First-principles data

crystal	symmetry	system	functional	remark	defect formation energy [eV]
hexagonal ordered W0.5Mo0.5Se2	P-6m2	neutral point defect v_Mo, 24-atom supercell, referenced to the pure elements	MACE-MPA-0+D3(BJ) (machine-learned potential)	-	3.90
tetragonal ordered In0.5Al0.5P	P-4m2	neutral point defect Cu_i, 32-atom supercell, referenced to the pure elements	r2SCAN+rVV10	-	2.06
rhombohedral Ti8C5	R-3m	neutral point defect N_i, 26-atom simulation cell, Ti-rich chemical potentials	r2SCAN	-	-4.04
tetragonal ZnO	P42/mnm	neutral point defect H_i, 32-atom simulation cell, Zn-rich chemical potentials	MACE-MPA-0 (machine-learned potential)	-	0.58
In3GaAl2P6	P-4m2	neutral Al interstitial, 24-atom cell, from the pure elements	MACE-MPA-0 (machine-learned potential)	-	2.35
rhombohedral AlGaO3	R3c	neutral point defect Ga_Al, 40-atom supercell, referenced to the pure elements	rSCAN	doubtful: it includes the strain energy of another functional's geometry	3.14
hexagonal MoW2NbSe8	P-6m2	neutral point defect Se_W, 36-atom supercell, referenced to the pure elements	r2SCAN+D3(BJ)	-	4.63
rhombohedral NiCoSi4	R-3m	neutral point defect Co_Si (10-fold site), 24-atom supercell, referenced to the pure elements	revTPSS	doubtful: it includes the strain energy of another functional's geometry	1.49